Computed values

ordered Sr0.5Ca0.5Ti0.5Zr0.5O3 (space group F-43m) | PBE (remark: doubtful) | hole mass (harmonic mean over directions): 1.250 m_e
ordered SnZnS0.5Se1.5 (space group Pm), at 2 GPa | LDA | hole mass (harmonic mean over directions): 0.705 m_e
rhombohedral Al4C3 (space group R-3m), +1.5% biaxial strain in the (0001) plane | LDA | hole mass (harmonic mean over directions): 0.794 m_e | energy relative to the unstrained cell: 6.783 meV/atom | mean in-plane stress, positive in tension: 6.362 GPa
ordered Hf0.5Ti0.5GeO4 (space group Pm), +2.4% uniaxial strain along [010] | PBE (remark: doubtful) | hole mass (harmonic mean over directions): 3.666 m_e